DFT results

crystal & case & functional & remark & result \\
\hline
dangling bond on an O atom bonded to three Hf, near the interface between amorphous HfO2 and 1L WS2 & 1.8 Å into the amorphous HfO2 from interface 1, total charge 0, reaction: O-H + H′2 → O-H′ + HH′ & HSE06+D3(BJ) & one path at one site in one model; an end point may not be fully relaxed; the path dips below its start; not checked against measurements & ΔEIS relative to a lone neutral passivated DB and H2 gas -0.07 eV \\
•C≡Si3 defect near the Al2O3/4H-SiC(0001) interface & 0.9 Å into the 4H-SiC from interface 2, the C face, (000-1), of 4H-SiC against Al2O3, total charge 0, reaction: C-H + H′2 → C-H′ + HH′ & HISS & one path at one site in one model; the same calculation in HSE06 missed its lab check & ΔEIS relative to a lone neutral passivated DB and H2 gas 0.46 eV; relative energy of the final state (zero = neutral passivated site alone + H2 gas) 0.45 eV \\